{"formula": "Pb₂SnHgTe₄", "sg": "Imm2", "xc": "DFT (PBEsol)", "density ρ [g/cc]": 8.271, "average nearest-neighbor distance [Å]": 3.105, "a-axis length [Å]": 6.296, "b-axis length [Å]": 6.298, "c [Å]": 25.20}
{"formula": "MoWO4", "sg": "Cmmm", "xc": "DFT (PBEsol)", "formation energy [eV per atom]": -2.01}
{"formula": "Zn4SiS6", "sg": "Cc", "xc": "mBJ", "hole eff. mass (directional harmonic avg.) [m0]": 0.823}
{"formula": "Hf₂TaC₃", "sg": "C2/m", "xc": "DFT-LDA", "remark": "doubtful: it includes the strain energy of another functional's geometry", "configurational energy relative to the ordered C2/m structure containing 50% unlike pairs [meV/atom]": -1.302}